First-principles data

Formula & Symmetry & System & Functional & Mean outward NN displacement Δr around the defect [Å] \\
\hline
trigonal VW$_{4}$CN$_{4}$ & P3m1 & neutral antisite N on the C sublattice ($\mathrm{N_{C}}$), supercell of 40 atoms & r²SCAN & 0.007 \\